{"formula": "2L-HfSe2", "xc": "r2SCAN+rVV10", "remark": "this method failed a lab check: work of separation", "work of separation [J/m²]": 0.284}
{"formula": "BaMg2Bi2(0001) with a CuAlS2(101) overlayer, fit 2", "xc": "r2SCAN+rVV10", "work of separation [J/m²]": 0.658, "shortest distance across [Å]": 2.41, "interface dipole [eV]": 1.45}
{"formula": "Pm-3n V3Sn(111) on P41212 Ti5Si4(100), fit 2", "xc": "r2SCAN+rVV10", "work of separation [J/m²]": 4.50, "shortest distance across [Å]": 2.40, "contact potential [eV]": 0.218}
{"formula": "FeSn2(110) with a TmMg(111) overlayer", "xc": "r2SCAN+rVV10", "work of separation [J/m²]": 2.94, "shortest distance across [Å]": 2.90, "contact potential [eV]": -1.56}
{"formula": "Y2O3(110) with a BP(110) overlayer", "xc": "r2SCAN+rVV10", "work of separation [J/m²]": 0.974, "shortest distance across [Å]": 1.45, "interface dipole [eV]": 2.42}
{"formula": "RuP2(010) with a PbTe(111) overlayer", "xc": "r2SCAN+rVV10", "work of separation [J/m²]": 0.544, "shortest distance across [Å]": 2.83, "interface dipole [eV]": -1.16}
{"formula": "LiTl(100) with a TiC(100) overlayer", "xc": "r2SCAN+rVV10", "work of separation [J/m²]": 1.49, "shortest distance across [Å]": 2.11, "contact potential [eV]": 1.98}
{"formula": "Ge(111) with a RbSmO2(0001) overlayer", "xc": "r2SCAN+rVV10", "work of separation [J/m²]": 0.476, "shortest distance across [Å]": 3.68, "interface dipole [eV]": -3.78}
{"formula": "P42/mnm GeO2(110) on P-4m2 InGaAs2(100) [zincblende (110)]", "xc": "r2SCAN+rVV10", "work of separation [J/m²]": 1.31, "shortest distance across [Å]": 2.16, "interface dipole [eV]": 1.77}
{"formula": "PtSb(10-10) with a CoAl(110) overlayer", "xc": "r2SCAN+rVV10", "work of separation [J/m²]": 2.43, "shortest distance across [Å]": 2.41, "contact potential [eV]": 0.389}
{"formula": "LaCuOS(001) with a TaC(100) overlayer", "xc": "r2SCAN+rVV10", "remark": "this method failed a lab check: work of separation", "work of separation [J/m²]": 1.63}
{"formula": "hexagonal MoS2(0001) with a CaCd2As2(0001) overlayer", "xc": "r2SCAN+rVV10", "work of separation [J/m²]": 0.516, "shortest distance across [Å]": 2.76, "interface dipole [eV]": -0.965}
{"formula": "CuAl2(110) with a V3S(110) overlayer", "xc": "r2SCAN+rVV10", "work of separation [J/m²]": 2.25, "shortest distance across [Å]": 2.53, "contact potential [eV]": -0.409}
{"formula": "DyNiSb(110) with a KPrTe2(10-14) overlayer", "xc": "r2SCAN+rVV10", "work of separation [J/m²]": 0.965, "shortest distance across [Å]": 2.59, "interface dipole [eV]": -0.471}
{"formula": "I4mm BaSrTi2O6(110) [perovskite (100)] on Fm-3m BaO(100)", "xc": "r2SCAN+rVV10", "work of separation [J/m²]": 2.97, "shortest distance across [Å]": 1.98, "interface dipole [eV]": 3.02}
{"formula": "monoclinic BiVO4(010) with a NaMgF3(101) overlayer", "xc": "r2SCAN+rVV10", "work of separation [J/m²]": 1.08, "shortest distance across [Å]": 2.10, "interface dipole [eV]": -0.226}
{"formula": "BaO2(001) with a Pd(100) overlayer", "xc": "r2SCAN+rVV10", "remark": "this method failed a lab check: work of separation", "work of separation [J/m²]": 0.867}
{"formula": "Bi2TeO5(100) with a Ca(110) overlayer, fit 2", "xc": "r2SCAN+rVV10", "remark": "this method failed a lab check: work of separation", "work of separation [J/m²]": 4.92}
{"formula": "Pnnm CuSe2(010) on Immm RbO(011)", "xc": "r2SCAN+rVV10", "remark": "this method failed a lab check: work of separation", "work of separation [J/m²]": 0.541}
{"formula": "RhF3(0001) with a Si(111) overlayer", "xc": "r2SCAN+rVV10", "work of separation [J/m²]": 3.95, "shortest distance across [Å]": 1.65, "interface dipole [eV]": -1.53}
{"formula": "NdPdBi(110) with an Al(110) overlayer", "xc": "r2SCAN+rVV10", "remark": "this method failed a lab check: work of separation", "work of separation [J/m²]": 1.90}
{"formula": "P63/mmc WS2(0001) on F-43m GaAs(111)B, fit 2", "xc": "r2SCAN+rVV10", "work of separation [J/m²]": 0.369, "shortest distance across [Å]": 2.46, "interface dipole [eV]": -0.440}
{"formula": "cubic La2O3(110) with a NaTmS2(10-14) overlayer", "xc": "r2SCAN+rVV10", "work of separation [J/m²]": 1.14, "shortest distance across [Å]": 2.11, "interface dipole [eV]": 2.18}
{"formula": "As2Se3(010) with a HgI2(001) overlayer", "xc": "r2SCAN+rVV10", "work of separation [J/m²]": 0.184, "shortest distance across [Å]": 3.46, "interface dipole [eV]": -0.0405}
{"formula": "KZnF3(100) with a HfB2(11-20) overlayer, fit 2", "xc": "r2SCAN+rVV10", "remark": "this method failed a lab check: work of separation", "work of separation [J/m²]": 1.91}
{"formula": "Nb2Se9(010) with an Al(111) overlayer, fit 2", "xc": "r2SCAN+rVV10", "remark": "this method failed a lab check: work of separation", "work of separation [J/m²]": 0.987}
{"formula": "CuAlS2(101) with a Rb2PtS2(011) overlayer, fit 2", "xc": "r2SCAN+rVV10", "work of separation [J/m²]": 0.617, "shortest distance across [Å]": 2.21, "interface dipole [eV]": -2.42}
{"formula": "Pbca ZnAs(001) on Pbam PbZrO3(011)", "xc": "r2SCAN+rVV10", "work of separation [J/m²]": 1.06, "shortest distance across [Å]": 1.91, "interface dipole [eV]": 0.366}
{"formula": "Fe2O3(10-11) with a Ba2HfS4(001) overlayer", "xc": "r2SCAN+rVV10", "work of separation [J/m²]": 0.900, "shortest distance across [Å]": 2.33, "interface dipole [eV]": -2.05}
{"formula": "Cmce KO(110) on Fd-3m C(100)", "xc": "r2SCAN+rVV10", "work of separation [J/m²]": 0.656, "shortest distance across [Å]": 1.43, "interface dipole [eV]": -3.45}
{"formula": "R-3m AgScO2(0001) on Fm-3m ZrO2(111)", "xc": "r2SCAN+rVV10", "work of separation [J/m²]": 0.876, "shortest distance across [Å]": 2.03, "interface dipole [eV]": 0.370}
{"formula": "TiSi2(111) (Fddd) with an Al(111) overlayer, fit 3", "xc": "r2SCAN+rVV10", "work of separation [J/m²]": 1.73, "shortest distance across [Å]": 2.43, "contact potential [eV]": -0.460}